First-principles data

Calculations on hydridodimethylaluminium adsorbed on a full inhibitor layer of aniline (bound by aniline → C6H6N* + ½ H2; 5.4 per nm²), less one molecule per cell, on bare Cu(111) (1.48 nm² cell) with transition-state theory on r2SCAN+rVV10 (remark: not checked against measurements; with estimated vibrations) yield an Arrhenius activation energy of molecular desorption at 250 °C of 0.52 eV, a log10(A$_{des}$ / s⁻¹) for molecular desorption at 250 °C of 16.3, a log10 of the first-order rate constant for molecular desorption in s⁻¹ at 150 °C of 10.1, a log10 of the first-order rate constant for molecular desorption in s⁻¹ at 250 °C of 11.3 and a log10 of the first-order rate constant for molecular desorption in s⁻¹ at 350 °C of 12.1.
With transition-state theory on HSE06-D3(BJ)//r2SCAN+rVV10, we obtain for the reaction C8H11O2Si* + H2O → C8H12O3Si + H* at a full inhibitor layer of trimethoxy(phenyl)silane (bound by SiPh(OMe)3 + H* → SiC8H11O2* + CH4O; 2.1 per nm²) on a-SiO$_2$ with an OH site density of 4.1 sites/nm² (10 Pa gas pressure, 1.45 nm² cell) (remark: r2SCAN+rVV10 missed its lab check on layers' densities and losses; a higher saddle may lie on the way; one patch of a glass that a learned potential made; the slab has a lower form) an activation energy of the reaction from the adsorbed state, from the local Arrhenius slope at 250 °C of 1.60 eV, a lg(k/s⁻¹) for the reaction starting from the adsorbed state, 250 °C of -3.4, a log10(k_−1/s⁻¹) for the reverse step at 250 °C of 1.9 and a log10 of the reaction probability per impingement at T = 250 °C of -14.8.
Calculations on dicarbonyl(cyclopentadienyl)cobalt adsorbed on a-HfO$_2$ with an OH site density of 6.7 sites/nm² (lateral cell area: 1.19 nm²) with rev-vdW-DF2//r2SCAN+rVV10 (remark: not checked against measurements; one patch of a glass that a learned potential made) yield a molecular adsorption energy (negative if bound) of -0.79 eV.
With transition-state theory on optB88-vdW//r2SCAN+rVV10, we obtain for H2 adsorbed on a full inhibitor layer of pivalic acid (bound by tBuCOOH → C5H9O2* + ½ H2; 3.8 per nm²) on bare Ru(0001) (1.57 nm² cell, gas at 10 Pa) (remark: r2SCAN+rVV10 missed its lab check on layers' densities and losses; a bond of the adsorbed molecule is much longer than in the gas) a log10(equilibrium coverage) of the molecularly adsorbed species at 250 °C, as a fraction of sites and with reactions neglected of -6.4.
Calculations on tris(acetylacetonato)iridium adsorbed on a-Si$_3$N$_4$ slab terminated by NH$_2$ (4.3 nm⁻²) and NH (4.3 nm⁻²) (10 Pa gas pressure, 2.33 nm² cell) with transition-state theory on optB88-vdW//r2SCAN+rVV10 (remark: not checked against measurements; one patch of a glass that a learned potential made; the slab has a lower form) yield a log10(equilibrium coverage) of the molecularly adsorbed species at 250 °C, as a fraction of sites and with reactions neglected of -4.5.
With rev-vdW-DF2//r2SCAN+rVV10, we obtain for the reaction Mo(CO)6 → Mo(CO)5* + CO* at a full inhibitor layer of butanal (bound by butanal → C4H7O* + ½ H2; 5.6 per nm²), less one molecule per cell, on pristine TiN(100) (lateral cell area: 1.78 nm²) (remark: not checked against measurements; other bonds change too; the inhibitors move aside, over an unknown barrier) a ΔE$_{TS}$ (vs. separated reactants) of 1.55 eV, a barrier height measured from the adsorbed state of 1.89 eV, an E$_{TS}$(inhibited) − E$_{TS}$(uninhibited), each at its best site of 2.12 eV and an energy of the adsorbed products relative to the separated reactants of 0.80 eV.
Calculations on the reaction Ru(tmm)(CO)3 → RuC7H6O3* (in which its C bonds to the surface's O; Ru(tmm)(CO)3 = tricarbonyl(trimethylenemethane)ruthenium) on bare amorphous Al2O3 (1.11 nm² cell) with ωB97M-V//r2SCAN+rVV10 (remark: r2SCAN+rVV10 missed its lab check on barriers; one patch of a glass that a learned potential made) yield a ΔE$_{TS}$ (vs. separated reactants) of -0.68 eV.
Calculations on the reaction Hf(NMe2)4 → Hf(NMe2)3* + NMe2* (Hf(NMe2)4 = tetrakis(dimethylamido)hafnium) at a full inhibitor layer of phenylphosphonic acid (bound by PhPO3H2 → PC6H6O3* + ½ H2; 2.0 per nm²) on W(110) (clean surface) (lateral cell area: 1.48 nm²) with optB88-vdW//r2SCAN+rVV10 (remark: not checked against measurements; from a constrained structure, not a true saddle) yield a ΔE$_{TS}$ (vs. separated reactants) of 1.41 eV, a barrier height measured from the adsorbed state of 2.53 eV and an E$_{TS}$(inhibited) − E$_{TS}$(uninhibited), each at its best site of 4.37 eV.